{"compound": "m-HfO2", "system": "Ba_Hf center, net spin 1 μB at charge +1 and 0 μB at charge 0", "method": "DD-r2SCAN", "(+/0) defect level above the top of the valence band [eV]": 1.20, "(+/0) defect level below the bottom of the conduction band [eV]": 5.38}